[OFR2] C6 Hf5 V1 in C2/m, monoclinic (remark: doubtful: it includes the strain energy of another functional's geometry): E_form = -1.00 eV per atom
[RPA@r2SCAN] NbHfB2 in Amm2: E_form = -0.79 eV per atom
[LDA] Zr3PdNiCuAl3 in P-6 (remark: doubtful: it includes the strain energy of another functional's geometry): E_form = -0.64 eV per atom
[LDA] Fe2 Li2 O5 Se2 Sr3 in I4/mmm, tetragonal (remark: doubtful: it includes the strain energy of another functional's geometry): E_form = -2.19 eV per atom
[PBEsol] C3 N2 Sc6 in R-3m, rhombohedral: E_form = -0.85 eV per atom
[SevenNet-l3i5+D3(BJ) (machine-learned potential)] K4 O4 Th1 in C2/m, monoclinic: E_form = -2.18 eV per atom
[PBEsol] Ag6 Mn1 Ni5 in Immm, orthorhombic: E_form = 0.26 eV per atom
[LDA] Ga2 Rh1 V5 in P-4m2, tetragonal (remark: doubtful: it includes the strain energy of another functional's geometry): E_form = -0.36 eV per atom
[PBEsol] Hf1 Pt2 Y1 in P4/mmm, tetragonal: E_form = -1.06 eV per atom
[LDA] Ba2 O6 Sn1 Zr1 in P4/mmm, tetragonal (remark: doubtful: it includes the strain energy of another functional's geometry): E_form = -3.14 eV per atom
[r2SCAN+rVV10] Al5 Ir1 Pt4 in P4/mmm, tetragonal: E_form = -0.97 eV per atom
[PBEsol] Al1 Ca4 Ga1 Ir2 Rh2 in C2, monoclinic: E_form = -0.56 eV per atom
[PBEsol] Au1 Bi1 Cd2 Sn1 in P3m1, trigonal: E_form = 0.02 eV per atom
[BLYP] PtIn3 in I4/mmm: E_form = -0.02 eV per atom
[MS-B86bl] Ge1 I6 K2 in I4/m, tetragonal: E_form = -0.75 eV per atom
[BEEF-vdW] KCaNb2O6 in Cmmm (remark: doubtful: it includes the strain energy of another functional's geometry): E_form = -2.74 eV per atom
[r2SCAN] S4 Sn1 W1 in P-4m2, tetragonal: E_form = -0.57 eV per atom
[rMS-RPBEl] Cd1 O3 Zr1 in R-3, rhombohedral (remark: doubtful: it includes the strain energy of another functional's geometry): E_form = -2.30 eV per atom
[LDA] Pb1 Sn1 Te3 Zn1 in I4mm, tetragonal (remark: doubtful: it includes the strain energy of another functional's geometry): E_form = -0.17 eV per atom
[SevenNet-l3i5 (machine-learned potential)] L12 ZrIr3 in Pm-3m: E_form = -0.71 eV per atom
[HSE06] Cr1 Mo5 N6 in C2/m, monoclinic: E_form = -0.22 eV per atom
[MACE-MPA-0 (machine-learned potential)] NaLiRu2O6 in C2 (remark: doubtful: it relaxed to a cell whose proportions differ from the given one's by over 8%): E_form = -1.34 eV per atom
[LAK] B12 Ta1 in Fm-3m, cubic: E_form = 0.00 eV per atom
[AM05] Co4 Ni3 Pt1 in Pmm2, orthorhombic (remark: doubtful: it includes the strain energy of another functional's geometry): E_form = 0.00 eV per atom
[optB86b-vdW] Ir1 La1 Zn1 in P-62m, hexagonal (remark: doubtful: it includes the strain energy of another functional's geometry): E_form = -0.63 eV per atom
[r2SCAN] CaTl2Po4 in I4/mmm: E_form = -0.45 eV per atom
[r2SCAN+D3(BJ)-ATM] C13H10N4Se5 in C2: E_form = 0.13 eV per atom
[r2SCAN] V5CoGe2 in P-4m2: E_form = -0.35 eV per atom
[OFR2] Ge3 Pt4 Si1 in Pmm2, orthorhombic (remark: doubtful: it includes the strain energy of another functional's geometry): E_form = 0.36 eV per atom
[N12] URhSn in P-62m: E_form = -0.62 eV per atom
[PET-OMat-S (machine-learned potential)] Cu1 Ni1 Pt10 in P2/m, monoclinic: E_form = -0.01 eV per atom
[r2SCAN+SOC] Na1 Pd1 Sr3 in I4mm, tetragonal: E_form = -0.21 eV per atom